Hf2Se3Te [Cm], neutral Hf vacancy (next to 6 Se), 36-atom cell, from the pure elements | r2SCAN+rVV10 (remark: doubtful: it includes the strain energy of another functional's geometry) | formation enthalpy: 6.9 eV
V<sub>2</sub>PtSe<sub>6</sub> [C2/m], two-dimensional (2D) nanosheet, number of layers: 2 | PBEsol+DMFT | largest screened d-shell local moment in the paramagnetic phase: 0.852 Bohr magnetons | largest instantaneous d-electron local moment: 1.988 Bohr magnetons | mass enhancement m*/m: 1.858
GaZnAgSe<sub>3</sub> [Cm] | SevenNet-0 (machine-learned potential) | isotropic shear modulus μ (Hill approximation): 14.34 GPa | Hill-averaged Young's modulus: 39.19 GPa | ν<sub>VRH</sub>: 0.366 | polycrystalline P-wave velocity: 3.590 km s⁻¹ | polycrystalline transverse sound velocity: 1.648 km s⁻¹ | Debye temperature from elastic constants: 188.7 K
Nb<sub>3</sub>Ta<sub>8</sub> [C2/m], (110)-oriented surface, 8.9 Å thick film | HISS | workfunction: 4.2 eV
NiSiGe [P4/mmm] | PBEsol+DMFT | largest screened d-shell local moment in the paramagnetic phase: 0.049 Bohr magnetons | largest instantaneous d-electron local moment: 0.988 Bohr magnetons | mass enhancement m*/m: 1.083
Al<sub>3</sub>GaN<sub>4</sub> [P-4m2], neutral vacant aluminum site (Va<sub>Al</sub>) (site 1 of 2), 32-atom cell, μ<sub>i</sub> = μ<sub>i</sub>(pure element) | PET-OMat-S (machine-learned potential) | formation enthalpy: 8.8 eV
vacancy-ordered double perovskite potassium hexachlorotitanate, (111)-oriented surface, 5.6 Å thick film | r2SCAN+rVV10 | specific surface energy: 0.2 J m-2
AgMn<sub>2</sub>Hf<sub>3</sub> [P4/mmm] | v2-sregTM | near-Fermi-level density of states (DOS, window half-width ≈ 0.2 eV): 0.697 states/eV per atom
FeMnSi [P3m1], neutral antisite manganese on the iron sublattice (Mn<sub>Fe</sub>) (next to 2 Mn and 6 Si), 36-atom host supercell | SCAN (remark: not the ground state; doubtful: the run may have ended in a false, metastable or unconverged electronic or spin state) | net magnetic moment of the simulation cell (spin only): 15 Bohr magnetons | maximum local spin moment: 2.598 Bohr magnetons
CoFeSi [P-62m] | r²SCAN | length of lattice vector a: 5.914 angstrom | lattice parameter c: 3.377 angstrom
antiperovskite SnSr<sub>3</sub>O, substitutional sulfur impurity at the oxygen site (S<sub>O</sub>), substituted fraction x = 1/7 | HSE06 | substitution energy E<sub>sub</sub>: 2.1 eV
AlGeTe<sub>3</sub>, substitutional gallium impurity at the germanium site (Ga<sub>Ge</sub>) in a sheet, substituted fraction x = 1/4 | r²SCAN | near-Fermi-level density of states (DOS, window half-width ≈ 0.4 eV): 0.364 states/eV per atom